Cr$_{3}$CAs (Cmcm, orthorhombic), ISPIN = 1 | r2SCAN | atomic volume 11.1 Å³/atom